Simulation summary

| compound | symmetry | system | theory | remark | result |
|---|---|---|---|---|---|
| gaseous Sb(OMe)2 | - | name: dimethoxoantimony | ωB97M-V without VV10//ωB97X-D3(BJ) | not checked against measurements | orientationally averaged static electronic polarizability 11.2 Å3 |
| ruthenium metal (Ru) | #194 | (0001) I2 intrinsic stacking fault, ε∥ = +2% (biaxial, in-plane, tension positive) | DFT (r2SCAN) | rough | excess volume per unit fault area, ΔV/A 0.09 Å |
| lutetium osmium silicide LuOs2Si2 | #139 | geometry optimized at the r²SCAN level | LAK + Boltzmann transport with a constant mean free path | the same calculation in r2SCAN missed its lab check | apparent Hall density at T = 295 K based on the magnitude of the average RH 3.16 ×10²² cm⁻³; μH/λ at 295 K (mean free path λ in nm) 1.67 cm²/Vs |
| MoSi2 | I4/mmm | randomly placed Mo atoms on Si sites, 5.8 per 100 lattice sites, or 9% of the Si sites, atoms at rest, averaged over directions | r²SCAN + Kubo-Greenwood on PBEsol geometries | not checked against measurements; the true value may be far higher, owing to localization; the host has few or slow carriers, so it may be off severalfold; run without spin, though such a defect may be magnetic | residual resistivity ρ0 436 μΩ cm; residual electrical resistivity normalized by defect concentration 75 μΩ cm per % of sites |
| amorphous Al2O3 with 7.2 OH per nm² | - | reaction O-H* + MoOF4 → O-MoOF3* + HF, 1.11 nm² cell | optB88-vdW//r²SCAN+rVV10 | r2SCAN+rVV10 missed its lab check on barriers; one patch of a glass that a learned potential made; other bonds change too; the slab has a lower form | saddle-point energy relative to the isolated reactants -1.21 eV |
| the gas-phase ion-pair formation e⁻ + BH2(OSiMe3) → BH2⁺ + OSiMe3⁻ + e⁻ | - | - | B2GP-PLYP-D3(BJ)//ωB97X-D3(BJ) | not checked against measurements | thermochemical threshold at 0 K 11.78 eV |
| alpha-quartz SiO2 | P3221 | As on Si's site next to Mg on Si's site, charge 0, spin 1/2, about C1 symmetry, nucleus: O with 2 Si at 1.61 to 1.62 Å, 2.62 Å from the atom with the most spin | r²SCAN on HSE06 geometries | HSE06, which gave the structure, may spread the hole too far; in a test radical the isotropic part was over 25% off the all-electron value | ¹⁷O Fermi contact term -8.91 MHz; oxygen-17 anisotropic hyperfine constant b, defined by A∥ = a + 2b -3.51 MHz |
| shorted thin-film capacitor of wurtzite-structured AlN(0001) with O-terminated RuO2(101) as top and bottom electrodes | - | d = 8 cation planes, rutile RuO2 strained to be commensurate with the film, one domain | spin-polarized r²SCAN+rVV10 on geometries relaxed without spin | the same calculation in r2SCAN+rVV10 missed its lab check; an electrode reconstructed; an interface reacted; includes any change in the interface's bonding | electron barrier change ΔΦn upon polarization switching (away from the electrode minus toward it) 1.35 eV |
| Ba–Bi pair (neutral atoms, isolated) | - | state: lowest found, energy reference: free atoms | scalar-relativistic PBE0 | not checked against measurements | interatomic potential energy U(r) at r = 0.4 Å 9630.1 eV; interatomic potential energy U(r) at r = 0.45 Å 6793.9 eV; interatomic potential energy U(r) at r = 0.5 Å 4948.3 eV; interatomic potential energy U(r) at r = 0.6 Å 2742.9 eV; interatomic potential energy U(r) at r = 0.7 Å 1602.1 eV; interatomic potential energy U(r) at r = 0.8 Å 988.8 eV |
| NbAs | I41md | free-standing 1.18 nm thick (001) film, 8 atomic layers, unlike faces with the top one Nb-terminated, with 8.3 Cl atoms/nm² adsorbed in an ordered layer on the top face | DFT (r2SCAN) | not checked against measurements; for the clean film: magnetic here, unlike the bulk, perhaps spuriously | E_ads per Cl atom (vs. ½ Cl2, negative = exothermic, ZPE excluded) -3.32 eV |
| the reaction CH3CH2CH2CH* → CH3CH2CH2C* + H* on Ir(111) | - | - | RPBE//rev-vdW-DF2 | the saddle is mainly another motion than the bond's breaking | activation energy from the adsorbed reactant 0.06 eV |
| wurtzite Al0.75Sc0.25N with Zn on 2.08% of the cation sites and Si on 2.08% of the cation sites | - | stress-free, one quasi-random Al34Sc12SiZnN48 cell | DFT (r2SCAN) | - | stiffened longitudinal acoustic velocity along c 9.34 km/s |
| amorphous In-Zn oxide (In:Zn = 5:1) | - | O atom (bonded to 4 In; 3.04 Å from the defect) at an O vacancy (charge +2; the missing O was bonded to 4 In; nearest metals In at 2.1 Å, In at 2.2 Å, In at 2.4 Å, In at 2.8 Å and In at 3.6 Å) | HSE06 on r²SCAN geometries | such values missed their lab check; a learned potential made the glass | ¹⁷O quadrupolar coupling constant C_Q -2.12 MHz |
| gas-phase reaction Mo(C6H6)(CO)3 → Mo(C6H6)(CO)2 + CO | - | - | PBE0-D3(BJ) | - | Mo-L bond length in the reactant (L = leaving ligand, bound through C) 1.970 Å; total Wiberg-Mayer bond order to the dissociating ligand 1.09; relaxed bond stiffness (inverse compliance) of the bond being cleaved 279 N/m; QTAIM charge of the leaving ligand in the reactant -0.34 e; electronic dissociation energy to frozen fragments 257 kJ/mol |
| reaction Sc(N(CH3)2)3(g) + 3 Al(C2H5)3(g) → Al3Sc(s) + 3 CH3NCH2(g) + 9 C2H4(g) + 6 H2(g) | - | - | rev-vdW-DF2 | this method missed its lab check, putting depositions too far uphill | E_elec(products) − E_elec(reactants) 10.60 eV; reaction Gibbs energy at 200 °C with all gaseous species at partial pressures of 1 bar 0.24 eV; reaction Gibbs energy at 300 °C with all gaseous species at partial pressures of 1 bar -1.56 eV; reaction Gibbs energy at 400 °C with all gaseous species at partial pressures of 1 bar -3.35 eV |
| hydrogen transfer from CHOH* to the Sc/Si-terminated ScSi(010) surface (c < a < b axis convention) to give HCO* and H* | - | - | harmonic transition-state theory on RPBE//rev-vdW-DF2 | the program warned about an electronic state | log10 of the rate constant of the forward reaction in s⁻¹ at 200 °C 8.7; log10 of the rate constant of the forward reaction in s⁻¹ at 300 °C 9.5; log10 of the rate constant of the forward reaction in s⁻¹ at 400 °C 10.1; common logarithm of the rate constant of the back reaction in s⁻¹ per site, at 300 °C and unit coverages -2.6 |
| aqueous cleavage of the Ge-H bond of GeH(GeH3)2-H (a cluster model of germanium) by water (helped by HF) | - | 1 M etchant, +3 explicit H2O, direct reaction, no adduct formed | r²SCAN-D4/SMD//B3LYP-D4 | this method missed its lab check | Gibbs free energy of association of the separated reactants into the reactant complex at 25 °C 25.0 kJ/mol; Gibbs free energy of activation for Ge–O bond formation, Ge–H bond cleavage and H transfer at 25 °C relative to the separated reactants 142.3 kJ/mol; free energy of the product complex with respect to the isolated reactants at 25 °C 17.8 kJ/mol |
| the reaction Al(CH3)2ClF* → Al(CH3)2Cl* + F* on Al-terminated RuAl(100) | - | - | harmonic transition-state theory on optB88-vdW//rev-vdW-DF2 | the same calculation in rev-vdW-DF2 missed its lab check on barriers | log10 of the rate constant of the forward reaction in s⁻¹ at 200 °C 5.0; log10 of the rate constant of the forward reaction in s⁻¹ at 300 °C 6.1; log10 of the rate constant of the forward reaction in s⁻¹ at 400 °C 6.8; common logarithm of the rate constant of the back reaction in s⁻¹ per site, at 300 °C and unit coverages 9.8 |
| SiH3 on Ti-covered, Si-terminated TiSi2(111) (C54 phase, Ti coverage 17.6 nm⁻²) | - | slab area 1.36 × 10⁻¹⁴ cm² per cell | optB88-vdW//rev-vdW-DF2 | the same calculation in rev-vdW-DF2 missed its lab check on clean surfaces; the program warned about an electronic state; an adsorbed state may be short-lived | formation energy w.r.t. SiH4(g) + H2(g) -2.01 eV; adsorption energy difference from the bare surface (positive if weaker) -1.66 eV |
| silicon carbide (SiC) | #186 | Sn_Si at the Si core of the basal-plane 30° Shockley partial dislocation, 4H polytype, Burgers vector 1/3⟨1-100⟩, line along ⟨11-20⟩, glide plane (0001), core structure: glide set, with its core atoms paired along the line, one defect per 12.3 Å of line | DFT (r2SCAN) | this method missed its lab check in Si | defect–dislocation interaction energy at defect charge q = 0, with attraction counted as positive 0.62 eV |
| anatase TiO2 co-doped with 1 Ba substituting for Ti and 2 interstitial H per 16 formula units | - | lowest in energy of the arrangements tried, cell shape and volume relaxed, space group C2, parent anatase cell axes with a ≤ b | DFT-PBEsol | the same calculation in r2SCAN+rVV10 missed its lab check | ω_soft (E ∥ a) 249 cm-1; soft-mode wavenumber along b 249 cm-1; ω_soft (E ∥ c) 276 cm-1; soft-mode fraction of the ionic dielectric constant along a 0.23; ratio of the soft-mode dielectric strength to the ionic permittivity along b 0.23; fraction of the c-axis ionic permittivity due to the soft mode 0.12 |
| (001)-oriented SrRuO3/P4mm-PbTiO3/SrRuO3 heterostructure with RuO2-terminated electrodes under short-circuit boundary conditions | - | abrupt interfaces, cubic-phase perovskite SrRuO3 strained to match a single-domain, PbO-terminated film of 13 cation planes | RPBE on r²SCAN+rVV10 geometries | not checked against measurements; a band edge is near the Fermi level in r2SCAN+rVV10, so carriers may spill into the film | out-of-plane electric field in the film (negative when opposite to the polarization) -4.1 MV/cm |
| an isolated pair of neutral Ti and Ta atoms | - | lowest electronic state found, positive if the Ta end is positive | scalar-relativistic r²SCAN | - | electric dipole moment μ(r = 0.3 Å) 1.97 D; electric dipole moment μ(r = 0.35 Å) 2.33 D; electric dipole moment μ(r = 0.4 Å) 1.65 D; electric dipole moment μ(r = 0.45 Å) 0.39 D; electric dipole moment μ(r = 0.5 Å) -1.06 D; electric dipole moment μ(r = 0.6 Å) -2.06 D |
| the aqueous cleavage of the In-P bond of In(OH)2(H2O)-PH2 (a cluster model of InP) by water | - | no further explicit waters, etchant at 1 mol/L, hydrolysis | B3LYP-D4/C-PCM | this method missed its lab check; a lower path may exist; the metal has fewer neighbors than in many solids, so may react far more easily than its film; the metal may hold too few waters; ωB97M-V's barriers on metals are below measured ones | Gibbs energy change at 25 °C on going from the structure at the foot of the ωB97M-V barrier to the one at its top 141.6 kJ/mol |